Simulation summary

Sr5S4Se (C2/m) by PBEsol → lowest optical-branch frequency at the BZ center (negative for an imaginary mode) 78.40 cm^-1, average electronic part of the relative permittivity 4.963, directionally averaged lattice thermal conductivity κL at room temperature 6.681 W/mK, average lattice thermal conductivity of the isotopically pure crystal at room temperature 6.754 W/mK, directionally averaged long-wavelength refractive index 2.228
Rb5AuI4 (I4/mmm) by r2SCAN+D3(BJ) → lowest optical-branch frequency at the BZ center (negative for an imaginary mode) 13.13 cm^-1, average electronic part of the relative permittivity 2.847, directionally averaged long-wavelength refractive index 1.687, ne − no -0.006